Calculated properties

formula & system & method & remark & Mo 3d5/2 binding energy (referenced to the Fermi level, calibrated to one measured line) [eV] & XPS chemical shift of Mo 3d5/2 from the substrate component [eV] \\
\hline
0.5 ML O(3-fold hollow)/Mo(110)-(2×1) & surface Mo atom (bonded to 2 O and 10 Mo, and to Ru of the adsorbate; 1.1 Å below the adsorbate-free surface's top heavy atom) beside intact adsorbed (benzene)(1,3-cyclohexadiene)ruthenium, adsorbed at an areal density of 0.89/nm² & RPBE ΔSCF on r2SCAN+rVV10 geometries & its lab check passed, but had no case like this; partly dissociated, with a bond stretched by over 18%; at best metastable, as a reacted form is lower & 228.14 & 0.24 \\